DFT results

silicon substituted for tungsten at the (114)[1$\bar{1}$0] symmetrical tilt grain boundary in C11b-structured WSi$_{2}$, substituting on the most open W site, one antisite atom per 0.82 nm²
functional: r2SCAN
remark: not checked against measurements
segregation energy from a substitutional site in bulk WSi2 (negative if bound): -1.95 eV